BiAlBr6 (P-1, triclinic)
functional: r2SCAN+rVV10
elastic stiffness C45: -2.0 GPa
elastic stiffness C46: -1.6 GPa
elastic stiffness C56: 0.2 GPa

LiCaI3 (P21/m, monoclinic)
functional: r2SCAN+rVV10
elastic stiffness C11: 17.4 GPa
elastic stiffness C12: 8.2 GPa
elastic stiffness C13: 7.7 GPa
elastic stiffness C22: 28.3 GPa
elastic stiffness C23: 9.7 GPa
elastic stiffness C33: 25.7 GPa

trirutile-type Li2MoF6 (P42/mnm)
functional: r2SCAN+U
average QTAIM atomic volume of Li: 3.0 Å3
average QTAIM atomic volume of Mo: 10.5 Å3
average QTAIM atomic volume of F: 13.8 Å3

CsGd2Ag3Se5 (Cmcm, orthorhombic)
functional: r2SCAN+rVV10
bulk elastic modulus: 48 GPa